Calculations on Cs$_{2}$SrPb$_{2}$Se$_{4}$ (cesium strontium lead selenide) (space group C2/m) with DFT-HSE06 yield a shortest interatomic contact of 2.718 Å.
With DFT-HSE06, we obtain for FeBi$_{2}$HfO$_{6}$ (iron bismuth hafnium oxide) (space group P2$_{1}$/c) a shortest interatomic contact of 2.072 Å.
With DFT-PBEsol, we obtain for ZrHgS$_{2}$ (zirconium mercury sulfide) (space group C2/c) a shortest interatomic contact of 2.543 Å.
Calculations on As5 Ga6 P1 (space group C2) with DFT-HSE06 yield a shortest interatomic contact of 2.384 Å.
With DFT-PBEsol, we obtain for Al2 Ge1 Mg1 O6 (space group C2/c) a shortest interatomic contact of 1.753 Å.
With DFT-HSE06, we obtain for RbNaZnS2 (space group C2/c) a shortest interatomic contact of 2.363 Å.
Calculations on AgCuF$_{3}$ (silver copper fluoride) (space group Pnma) with DFT-PBEsol (remark: doubtful: the cells may differ in a second way, such as a distortion that only some of them made, so their differences needn't come from the stated change) yield a shortest interatomic contact of 2.003 Å.
Calculations on Zn$_{2}$WO$_{4}$ (zinc tungsten oxide) (space group C2/c) with DFT-r2SCAN yield a shortest interatomic contact of 1.779 Å.
With DFT-r2SCAN, we obtain for TiTa2Se4 (space group C2/m) a shortest interatomic contact of 2.573 Å.
With DFT-r2SCAN, we obtain for the Pd-Au-In compound Pd$_{4}$AuIn (space group C2/m) a shortest interatomic contact of 2.807 Å.
Calculations on the (001) surface plane of Cs$_{2}$PuO$_{2}$Cl$_{4}$ (cesium plutonyl chloride) (space group C2/m) (thickness t = 5.9 Å) with DFT-PBEsol (remark: doubtful: the run may have ended in a false, metastable or unconverged electronic or spin state) yield a shortest interatomic contact of 1.757 Å.
Calculations on Fe$_{8}$Al$_{2}$Si (iron aluminum silicide) (space group C2/m) with DFT-PBEsol yield a shortest interatomic contact of 2.356 Å.